According to r2SCAN, the magnesium metatitanate (100) surface (space group P-1, #2) (t_film = 15.1 Å) has a CBM depth below vacuum of 1.8 eV. At the LDA level, the W_Nb defect in 2H-niobium diselenide (1/8 substitution) (remark: doubtful: it includes the strain energy of another functional's geometry) shows a ΔE_sub of 0.9 eV. At the MACE-MPA-0 (machine-learned potential) level, Nb2TeS2 (space group Cm, #8) (remark: doubtful: it relaxed to a cell whose proportions differ from the given one's by over 8%) shows a formation enthalpy of -0.8 eV/atom. According to BEEF-vdW, the neutral Zr_Bi defect in Zr6FeBi2 (space group P31m, #157) (supercell size: 27 atoms) has an electronic density of states near the Fermi level (within about 0.4 eV) of 1.073 states/eV per atom. According to r2SCAN, the neutral C_Al defect in Cr4InAlC2 (space group P-6m2, #187) (supercell size: 32 atoms) (remark: doubtful) has an electronic density of states near the Fermi level (within about 0.4 eV) of 0.587 states/eV per atom, a spin polarization near the Fermi level of 18.19 %, a total spin magnetic moment of the cell of 17.95 μB and a largest on-site spin moment of 2.136 μB. At the EAM (force field) level, the FeCoPt4Ni2 (100) surface (space group I4/mmm, #139) (t_film = 7.6 Å) shows a surface energy of 2.6 J m-2. At the SevenNet-0 (machine-learned potential) level, the neutral Va_Cs defect in Cs2PdI2Br4 (space group I4/mmm, #139) (supercell size: 36 atoms, reference: pure elements) shows a formation enthalpy of 3.4 eV. According to SCAN+rVV10, the VCrRuGa (110) surface (space group F-43m, #216) (t_film = 6.3 Å) (remark: doubtful: it includes the strain energy of another functional's geometry) has a surface energy of 2.5 J m-2. According to v2-sregTM, the (110) surface of Sc2RuPd (space group P4/mmm) (9.1 Å film) has an electronic density of states near the Fermi level (within about 0.2 eV) of 0.663 states/eV per atom. According to PBEsol, As substituting for Ge (site 7 of 7) in Pt5Ni3Ge7Si (space group Pm) (1 in 21) has an electronic density of states near the Fermi level (within about 0.4 eV) of 0.324 states/eV per atom. At the N12 level, a film, in (001) orientation, of Pt2SnBi (thickness ≈ 15 Å, indexed as {10-10} in the underlying hexagonal cell, P substituted for the outermost Bi) (remark: doubtful) shows an electronic density of states near the Fermi level (within about 0.2 eV) of 0.567 states/eV per atom. At the r2SCAN+rVV10 level, the Si_Sn defect in SnGeS2Se2 (space group P21/m, #11) (1/4 substitution) shows an a-axis length of 6.218 Å, a lattice constant b of 3.588 Å, a cell parameter along the c axis of 12.10 Å, a mean dopant-site bond length (CN = 6) of 2.436 Å and a ΔV/V (per-atom volumes) of -2.363 %. According to PET-OMat-S (machine-learned potential), the (110) surface of Ta2MoFe (space group Fm-3m) (6.6 Å film) has a surface energy of 2.6 J m-2. At the MACE-MPA-0 (machine-learned potential) level, the TiVC (110) surface (space group I-42d, #122) (t_film = 7.3 Å) shows a surface energy of 2.9 J m-2. At the rVV10 level, tantalum diselenide (space group P-6m2, #187) shows an electronic density of states near the Fermi level (within about 0.4 eV) of 0.689 states/eV per atom. According to PBEsol, the YRuO3 (001) surface (space group Pnma, #62) (t_film = 10.2 Å) has a net magnetization of 0.2 μB/atom.